Crystal; Space group; System; Method; Remark; Highest phonon wavenumber at q = 0 (without LO–TO splitting) [cm^-1]
Y-Pd-Pt-Bi compound Y4Pd3PtBi4; P-43m; -; PET-OMat-S (machine-learned potential); without LO-TO splitting; 167
Ba-Au-In compound BaAuIn5; P4/mmm; -; GGA-PBEsol; without LO-TO splitting; 145
Zr6WPt; I4/mmm; at 4.5 GPa; HSE06; without LO-TO splitting; 217
lithium zinc aluminum oxide (LiZn2AlO4); I-42m; -; PET-MAD-S 1.6 (machine-learned potential); without LO-TO splitting; 703
copper cadmium gallium sulfide (CuCdGaS3); Cm; -; PET-OMAD-S (machine-learned potential); without LO-TO splitting; 363
beryllium zinc sulfide (BeZnS2); Pmc2_1; -; PET-MAD-S 1.6 (machine-learned potential); without LO-TO splitting; 587
TaNb3C2P2; P3m1; -; r²SCAN; without LO-TO splitting; 610
zinc indium zirconium nitride (ZnIn2ZrN4); I-4; keeping the ZnSc2ZrN4 lattice; GGA-PBEsol; without LO-TO splitting; 703